{"compound": "SiF3(a) → SiF2(a) + F(a) on the Ir(111) facet", "method": "RPBE//rev-vdW-DF2", "remark": "not checked against measurements", "reaction energy with each species adsorbed separately [eV]": 1.20}
{"compound": "SrTiO3 (perovskite, 8 f.u. cell, 4 Ca in place of Sr)", "system": "one quasi-random cell, (001) film at -3% biaxial strain, space group P42mc", "method": "DFT (LDA)", "remark": "not checked against measurements; for one orientation of the dopants", "average in-plane stress (tensile positive) [GPa]": -7.0}
{"compound": "gaseous CoHF", "system": "name: fluorohydridocobalt", "method": "ωB97M-V//ωB97X-D3(BJ)", "cobalt 3d content of the orbital containing the added electron in the relaxed negative ion [%]": 60, "cobalt 4s content of the orbital containing the added electron in the relaxed negative ion [%]": 38, "excess-electron orbital RMS radius (optimised anion) [Å]": 1.4}
{"compound": "orthorhombic tantalum(V) nitride", "system": "carbon dopant on a tantalum site, Wyckoff position 8f, coordinated by 6 N at 2.09 Å on average, all Δμ = 0", "method": "rev-vdW-DF2 with HSE06 band edges", "remark": "not checked against measurements", "energy of defect formation with the Fermi level at the gap centre [eV]": 5.96, "equilibrium charge state for a mid-gap Fermi level [e]": -1}
{"compound": "gaseous IrF3(NH2)⁺", "system": "triplet, cation of: amidotrifluoroiridium", "method": "ωB97X-D3(BJ)", "remark": "a ground state's spin is unsure", "net Hirshfeld charge on the Ir atom [e]": 0.81, "algebraically smallest Hirshfeld charge of an individual fluorine atom [e]": -0.10, "most positive fluorine Hirshfeld atomic charge [e]": -0.07, "Hirshfeld charge of the amido ligand [e]": 0.46, "Hirshfeld spin population on the Ir atom": 1.80, "spin population (Hirshfeld) of each fluorine atom": 0.27}
{"compound": "reaction Mo(CO)(NO)(g) + e⁻ → Mo(CO)(g) + NO⁻(g)", "method": "ωB97M-V//ωB97X-D3(BJ)", "remark": "not checked against measurements; unsure, as CCSD(T) disagrees; a ground state's spin is unsure", "0 K thermochemical threshold energy [eV]": 2.45}
{"compound": "gallium arsenide (GaAs)", "space_group": "F-43m", "system": "V_As at the (111) ISF, charge state +1, relative to its bulk site on the lower-energy side of the polar fault", "method": "r²SCAN (VASP)", "remark": "not checked against measurements; uncertain by about 0.005 eV from the potential step across the fault", "segregation energy E_seg (negative if favourable) in locally hexagonal stacking, 0.4 Å from the fault centre on the anion-face side [eV]": -0.088, "E_seg (hexagonal stacking, 2.9 Å from the fault midplane toward the cation face) [eV]": 0.032, "relative defect energy ΔE at a cubic (k) site 3.7 Å from the fault mid-plane towards the anion-polar face [eV]": -0.041, "relative defect energy ΔE at a cubic (k) site 10.2 Å from the fault mid-plane towards the anion-polar face [eV]": -0.016}
{"compound": "the gas-phase dissociative ionization e⁻ + GeCl4(PMe3) → GeCl3(PMe3) + Cl⁺ + 2 e⁻", "method": "ωB97M-V//ωB97X-D3(BJ)", "remark": "not checked against measurements", "0 K thermochemical threshold energy [eV]": 16.21}
{"compound": "Mo(110) slab with a p(2×1) array of O adatoms in threefold-coordinated hollows (½ monolayer)", "system": "O atom (bonded to N, and to Mo of the surface) of intact adsorbed NO, coverage 0.89 × 10¹⁴ cm⁻²", "method": "r²SCAN on r²SCAN+rVV10 geometries", "remark": "a bond of the surface opens", "ground-state Bader charge of O [e]": -0.60, "Bader charge of O with the core hole (hole charge included) [e]": -0.44, "number of electrons gained by the adsorbate on core-hole formation from Bader analysis, which overestimates the charge transfer": 0.78}
{"compound": "amorphous phase of InGaZnO4 (3 K/ps quench)", "system": "In atom (bonded to 6 O; 2.52 Å from the defect) at an O vacancy holding one H (charge -1; as H on metal; the missing O was bonded to 2 Ga and 1 Zn; nearest metals Ga at 1.6 Å, Zn at 1.7 Å, Ga at 2.1 Å, Ga at 3.1 Å and Zn at 3.5 Å)", "method": "DFT-r2SCAN", "remark": "not checked against measurements; a learned potential made the glass; it may ionize in a larger cell; metals trap two of the electrons, and in HSE06 such forms are almost never as stable as charge +1; without the cell's charged background, about 0.2 eV higher per unit of positive charge; with the core hole its sign may differ", "initial-state In 1s core-level shift (CLS) from the mean In binding energy in the defect-free film [eV]": -0.12, "ΔE_B(In 1s, initial state) with respect to the same site in the defect-free cell [eV]": 0.13}
{"compound": "a-C:H with 36 at.% H (modeled as C96H54)", "system": "one CH4 molecule, saddle point at one cell's diffusion bottleneck, centred 1.8 Å from the closest atom of the pristine glass, with a shortest contact of 1.66 Å (H–H)", "method": "r²SCAN+rVV10", "remark": "the glass is a bond-switching model; a lower path may be missing", "harmonic vibrational frequency of the guest's 13th highest mode with the glass atoms frozen [cm^-1]": 360, "harmonic vibrational frequency of the guest's 14th highest mode with the glass atoms frozen [cm^-1]": 240}
{"compound": "B/P co-doped amorphous silica (3 B and 2 P per 14 Si, Si28B6P4O75 supercell)", "system": "one NH3 molecule, site of lowest insertion energy in one supercell, nearest atom of the unperturbed glass 2.04 Å from its center, tightest contact N–B 1.61 Å", "method": "r²SCAN+rVV10", "remark": "not checked against measurements; the glass is a bond-switching model", "gas insertion energy E_ins (w.r.t. the free gas, negative for binding) [eV]": -1.47, "ZPE correction to the solution energy [eV]": 0.20}
{"compound": "reaction RhCp(CO)* → Rh(Cp)* + CO* on Al/Rh-terminated RhAl(110)", "method": "optB88-vdW//rev-vdW-DF2", "remark": "the same calculation in rev-vdW-DF2 missed its lab check", "intrinsic activation energy of the surface step, from the adsorbed reactant [eV]": 0.51}
{"compound": "InGaZnO4 (R3m) containing 3.1×10²¹ cm⁻³ of B_In defects (25% of In sites)", "system": "crystal with separate Ga and Zn layers, neutral dopants in a periodic supercell, undoped r2SCAN lattice parameters, C_s site symmetry, without SOC", "method": "TASK on r²SCAN geometries", "remark": "not checked against measurements; the host is distorted throughout the cell", "dopant scattering strength for electrons 2.69 eV from the band edge at scattering vector 1.12 Å⁻¹, as rms matrix element times cell volume [eV Å³]": 22}
{"compound": "pseudomorphic Pd on Au(100)", "method": "RPBE", "remark": "the same calculation in r2SCAN+rVV10 missed its lab check on wetting", "E_b(1 ML) = (E_slab + N E_atom − E_ML/slab)/N [eV]": 2.86, "burial energy per atom of the first monolayer, below the substrate's top layer [eV]": -0.45}
{"compound": "amorphous Al2O3 with 7.2 OH per nm²", "system": "reaction O-H* + GaCl3 → O-GaCl2* + HCl, 1.11 nm² cell, gas at 10 Pa", "method": "transition-state theory on HSE06-D3(BJ)//r²SCAN+rVV10", "remark": "r2SCAN+rVV10 missed its lab check on sticking probabilities; one patch of a glass that a learned potential made; other bonds change too; the saddle covers only part of the step; the slab has a lower form; with estimated vibrations", "log10 of the reverse rate constant in s⁻¹ at 250 °C": 10.1, "decadic logarithm of the reaction probability per incident molecule at 250 °C": 0.0}
{"compound": "NiSi(010) (clean surface, Pnma indexing, b = shortest axis)", "system": "In atom (bonded to 2 C, and to 2 Ni of the surface) of intact adsorbed InMe3, coverage 0.89 × 10¹⁴ cm⁻²", "method": "r²SCAN ΔSCF on r²SCAN+rVV10 geometries", "remark": "not checked against measurements; the thin slab distorts; the surface is metastable, as it has a lower form; partly dissociated, with a bond stretched by over 18%; at best metastable, as a reacted form is lower", "core-level In 3d5/2 binding-energy shift (relative to In bonded to 3 C in gaseous InMe3, after adding the adsorbate-free surface's work function) [eV]": -1.97, "initial-state part of the In 3d5/2 shift (relative to In bonded to 3 C in gaseous InMe3, after adding the adsorbate-free surface's work function) [eV]": 0.64, "final-state (screening) part of the In 3d5/2 shift (relative to In bonded to 3 C in gaseous InMe3, after adding the adsorbate-free surface's work function) [eV]": -2.61}
{"compound": "initially bare bixbyite In2O3(111), after replacing 0.6 O per nm² by 2 Br each", "system": "reaction O(surface) + Br2(g) → 2 Br(surface) + 1/2 O2(g), 1.78 nm² cell", "method": "r²SCAN+rVV10", "remark": "not checked against measurements", "avg. reaction energy, zero to current coverage [eV]": -2.22}
{"compound": "gas-phase dissociative ionization e⁻ + Al(tBu)Cl2 → AlCl2⁺ + tBu + 2 e⁻", "method": "CCSD(T)//ωB97X-D3(BJ)", "remark": "not checked against measurements", "0 K thermochemical threshold energy [eV]": 10.89}
{"compound": "gas-phase dissociative electron attachment e⁻ + Zr(MeCp)2 → Zr(MeCp)⁻ + MeCp", "method": "PBE0-D3(BJ)//ωB97X-D3(BJ)", "remark": "not checked against measurements", "0 K thermochemical threshold energy [eV]": 4.04}
{"compound": "Ru self-diffusion along the (10-11)[1-210] symmetric tilt grain boundary in hcp Ru", "method": "RPBE", "remark": "the same calculation in r2SCAN missed its lab check", "E_a along [1-210], with any defect formation energy included [eV]": 3.25, "E_a along [10-1-2], with any defect formation energy included [eV]": 4.08}
{"compound": "SiHOC(CH3)(CHC(CH3)(O))* on Si-terminated NiSi2(111)", "method": "optB88-vdW//rev-vdW-DF2", "remark": "the same calculation in rev-vdW-DF2 missed its lab check", "reaction energy of formation from gaseous CH4, H2O, SiH4 and H2 [eV]": 3.03}
{"compound": "Mo(N(CH3)2)(NH) adsorbed on Mo/N-terminated β-Mo2N(001)", "method": "rev-vdW-DF2", "net adsorbate charge (Bader partitioning of the electron density) [e]": -0.58, "work function change upon adsorption at one adsorbate per 1.08 nm² [eV]": -0.63, "highest unscaled harmonic adsorbate frequency ω_max [cm^-1]": 3417}
{"compound": "process MoHF5(g) + e⁻ → MoHF4(g) + F⁺(g) + 2e⁻", "method": "CCSD(T)//ωB97X-D3(BJ)", "remark": "not checked against measurements; some of this molecule's thresholds have a large triples correction", "0 K thermochemical threshold energy [eV]": 20.70}
{"compound": "gaseous NiBr2", "system": "name: nickel dibromide", "method": "PBE0-D3(BJ)//ωB97X-D3(BJ)", "remark": "not checked against measurements; not a one-electron transition, so may not be a spectrum's first strong band", "VEA [eV]": 2.90, "anion vertical detachment energy [eV]": 3.06}
{"compound": "4H-silicon carbide", "space_group": "P63mc", "system": "boron at an interstitial site, 4H polytype, charge +2, C3v symmetry, atom: the defect's B, with 3 C and 3 Si as neighbours", "method": "DFT-r2SCAN", "maximum eigenvalue of the atom's 3×3 on-site Hessian block (all other atoms frozen) [eV/Å²]": 17.9, "self-force constant along the middle principal axis with the rest of the lattice frozen [eV/Å²]": 17.7, "smallest eigenvalue of the on-site force-constant matrix with all other atoms held fixed [eV/Å²]": 7.17}
{"compound": "Al3Y", "space_group": "P63/mmc", "system": "native aluminum interstitial", "method": "DFT-PBEsol", "remark": "the same calculation in r2SCAN missed its lab check on diffusion in compounds", "basal-plane migration energy [eV]": 0.01, "sum of defect formation energy and basal-plane migration barrier, stoichiometric crystal at 300 °C [eV]": 3.30, "E_m along c [eV]": 0.26, "activation energy for diffusion along c (formation + migration), stoichiometric crystal at 300 °C [eV]": 3.54, "migration barrier along the c axis relative to the lowest metastable state on the path [eV]": 0.26}
{"compound": "AlN (0001) growth surface, 2×2, with N adatoms and H surface coverage", "system": "reaction Mg(C5H5)2(g) + H* → MgC5H5* + C5H6(g) (exchange with a surface group; the molecule's C atom bonds to the surface group's H atom, and the rest of the molecule stays on the surface) at a surface N adatom, 1.00 nm² supercell", "method": "r²SCAN+rVV10", "remark": "the saddle covers only a later part of the step", "transition-state interatomic distance of the C–H bond made in the reaction [Å]": 1.32, "length of the shortest of 5 scissile Mg–C bonds in the TS geometry [Å]": 2.45, "TS bond length r(Mg–C), longest of 5 bonds broken in the reaction [Å]": 3.55, "TS bond length of the N–H bond that is cleaved [Å]": 1.54, "lower bound on ν_imag at the transition state [cm^-1]": 994}
{"compound": "pristine tungsten (110) substrate", "system": "Cl atom (in Cl2HSi; bonded to Si, and to W of the surface) of reacted SiHCl3 (split into Cl2HSi (on W) and Cl (on W)), coverage 0.88 × 10¹⁴ cm⁻²", "method": "r²SCAN ΔSCF on r²SCAN+rVV10 geometries", "remark": "not checked against measurements; other products may be lower", "Cl 2p3/2 BE shift (after adding the work function of the surface without adsorbates, reference: Cl attached to Si in SiHCl3 vapor) [eV]": -2.99, "initial-state term of ΔE_B(Cl 2p3/2) relative to Cl attached to Si in SiHCl3 gas, after adding the work function Φ of the adsorbate-free surface [eV]": 0.06, "Cl 2p3/2 final-state shift (screening part only) vs. Si-bonded Cl in SiHCl3(g), after adding the adsorbate-free surface work function [eV]": -3.05}
{"compound": "amorphous HfO2 (6.7 F nm⁻²)", "system": "reaction Hf* + CO(g) → Hf(CO)* at a top Hf atom (originally bonded to 5 F and 1 O), 1.19 nm² supercell", "method": "ωB97M-V//r²SCAN+rVV10", "remark": "not checked against measurements; a state may be metastable; one patch of a glass that a learned potential made; the surface is metastable, as it has a lower form", "energy change on ligand uptake [eV]": -0.34}
{"compound": "the aqueous cleavage of the Ge-H bond of GeH(GeH3)2-H (a cluster model of germanium) by water", "system": "3 further explicit waters, in pure water, direct path with no adduct", "method": "DLPNO-CCSD(T)/CBS//B3LYP-D4 plus ωB97M-V/SMD solvation", "remark": "this method missed its lab check; the change with temperature is unreliable; ωB97M-V's barriers for Ge and SiGe are far above those from measured etch rates", "log10(k_Eyring/s⁻¹) per bond at 80 °C in pure water": -19.9, "log10(k_Eyring/s⁻¹) per bond at 160 °C in pure water": -15.4}
{"compound": "free-standing defect-free H-phase MoS2 monolayer with one Ru adatom, at 4% biaxial tensile strain", "method": "HSE06+rVV10 on r²SCAN+rVV10 geometries", "remark": "the same calculation in r2SCAN+rVV10 missed its lab check", "E_sheet + E_free atom − E_sheet+atom at the most stable site [eV]": 2.85, "transition-state energy for penetration relative to the free atom [eV]": -1.82}